formula, case, functional, remark, BDE(0 K) [eV]
the gas-phase dissociation Au(CNMe) → Au + CNMe, CNMe: methyl isocyanide, CCSD(T)//ωB97X-D3(BJ), not checked against measurements, 0.97
the gas-phase dissociation TeI4 → TeI3 + I, -, r2SCAN-D4//ωB97X-D3(BJ), not checked against measurements, 1.04
the gas-phase dissociation Ni(CNMe) → Ni + CNMe, CNMe: methyl isocyanide, B2GP-PLYP-D3(BJ)//ωB97X-D3(BJ), not checked against measurements; the double hybrid and the other functionals disagree, 2.61
the gas-phase dissociation CH2FCH2 → C2H4 + F, parent molecule: 2-fluoroethyl radical, CCSD(T)//ωB97X-D3(BJ), not checked against measurements, 1.93
gas-phase dissociation La(OMe) → La + OCH3, -, CCSD(T)//ωB97X-D3(BJ), not checked against measurements; spin-contaminated; an atom's spin-orbit lowering may be too small, 5.05
gas-phase dissociation nPrSH → C2H5 + CH2SH, parent molecule: 1-propanethiol, PBE0-D3(BJ)//ωB97X-D3(BJ), not checked against measurements, 3.36
AlH2 + Br channel of gas-phase AlH2Br dissociation, -, B2GP-PLYP-D3(BJ)//ωB97X-D3(BJ), not checked against measurements, 4.39
cleavage of the SO2–OH bond in gas-phase SO2(OH), -, PBE0-D3(BJ)//ωB97X-D3(BJ), not checked against measurements, 1.36
Bi–I bond in gas-phase BiI, -, CCSD(T)//ωB97X-D3(BJ), not checked against measurements, 1.93
cleavage of the CoCl2–NH2 bond in gas-phase CoCl2(NH2), -, CCSD(T)//ωB97X-D3(BJ), not checked against measurements, 1.43
PO + Br channel of gas-phase POBr dissociation, -, r2SCAN-D4//ωB97X-D3(BJ), not checked against measurements, 3.23
the gas-phase dissociation SiMe2Br2 → SiMeBr2 + CH3, -, B2GP-PLYP-D3(BJ)//ωB97X-D3(BJ), not checked against measurements, 3.81
the gas-phase dissociation SnH2Br → SnHBr + H, -, r2SCAN-D4//ωB97X-D3(BJ), not checked against measurements, 1.69
the gas-phase dissociation InCl2(NEt2) → InCl(NEt2) + Cl, -, PBE0-D3(BJ)//ωB97X-D3(BJ), not checked against measurements, 3.58
the gas-phase dissociation ZrCl3(OAc) → ZrCl2(OAc) + Cl, -, B2GP-PLYP-D3(BJ)//ωB97X-D3(BJ), not checked against measurements, 4.78
SiH(SH) + H channel of gas-phase SiH2(SH) dissociation, -, ωB97M-V//ωB97X-D3(BJ), not checked against measurements, 2.16
gas-phase dissociation CoMe(CO)3 → Co(CO)3 + CH3, -, ωB97M-V//ωB97X-D3(BJ), not checked against measurements; the double hybrid and the other functionals disagree; a ground state's spin is unsure, 1.60
GeF + H channel of gas-phase GeHF dissociation, -, ωB97M-V//ωB97X-D3(BJ), not checked against measurements, 2.81
the gas-phase dissociation Sb(OMe)3 → Sb(OMe)2 + OCH3, -, PBE0-D3(BJ)//ωB97X-D3(BJ), not checked against measurements, 3.04
gas-phase dissociation n-C6H14 → nBu + C2H5, parent molecule: hexane, r2SCAN-D4//ωB97X-D3(BJ), not checked against measurements, 3.31
cleavage of the SnF4–NH3 bond in gas-phase SnF4(NH3), -, PBE0-D3(BJ)//ωB97X-D3(BJ), not checked against measurements, 1.18
gas-phase dissociation TeMe(SiH3) → Te(SiH3) + CH3, -, B2GP-PLYP-D3(BJ)//ωB97X-D3(BJ), not checked against measurements, 2.14
cleavage of the Cr(OH)–OH bond in gas-phase Cr(OH)2, -, B2GP-PLYP-D3(BJ)//ωB97X-D3(BJ), not checked against measurements, 4.18
the gas-phase dissociation Cu(acac)(OH2) → Cu(acac) + H2O, acac: acetylacetonato, r2SCAN-D4//ωB97X-D3(BJ), not checked against measurements, 0.79
SiClBr + F channel of gas-phase SiFClBr dissociation, -, ωB97M-V//ωB97X-D3(BJ), not checked against measurements, 4.49
TiOCl + Cl channel of gas-phase TiOCl2 dissociation, -, CCSD(T)//ωB97X-D3(BJ), not checked against measurements; some of this molecule's thresholds have a large triples correction, 4.77
SiH2(OSiH3) + H channel of gas-phase (SiH3)2O dissociation, -, B2GP-PLYP-D3(BJ)//ωB97X-D3(BJ), not checked against measurements, 3.86
gas-phase dissociation CoCp(CO)(N2) → CoCp(CO) + N2, -, PBE0-D3(BJ)//ωB97X-D3(BJ), not checked against measurements; a ground state's spin is unsure, 0.23
gas-phase dissociation ZrMeCl → ZrCl + CH3, -, PBE0-D3(BJ)//ωB97X-D3(BJ), not checked against measurements; a ground state's spin is unsure, 3.03
gas-phase dissociation SiMeI → SiI + CH3, -, B2GP-PLYP-D3(BJ)//ωB97X-D3(BJ), not checked against measurements, 2.94
gas-phase dissociation Ge(O)Me → GeMe + O, -, ωB97M-V//ωB97X-D3(BJ), not checked against measurements, 4.53
MoF + O channel of gas-phase MoOF dissociation, -, B2GP-PLYP-D3(BJ)//ωB97X-D3(BJ), not checked against measurements, 6.67